Simulation summary

compound & symmetry & functional & ⟨dNN⟩ (Ge site, 6-fold coordination) [Å] \\
\hline
monoclinic GeSn₂Se₆ & C2/m & r²SCAN+rVV10 & 2.595 \\